formula	symmetry	functional	remark	result
MgHg2Te3	P3m1, No. 156	AM05	doubtful: the gap is so narrow that the bands may be crossed or inverted	computed minimum direct energy gap 0.110 eV
AuBiSn2O6	Pmm2	GGA-PBE	-	mass density 8.490 g/cc; ⟨dNN⟩ 2.098 Å